Calculated properties

Within DFT (r2SCAN), NiRh2Y2 (Immm, orthorhombic) is found to have an interband contribution to ε2 at 3 eV of 14 and an interband contribution to ε2 at 5 eV of 6.9.

Within DFT (r2SCAN), FeNi7Pd2 (P2/m, monoclinic) is found to have a first-neighbor distance r(Ni–Ni) of 2.38 Å, a Fe–Ni nearest-neighbor distance of 2.41 Å and a Ni–Pd nearest-neighbor distance of 2.62 Å.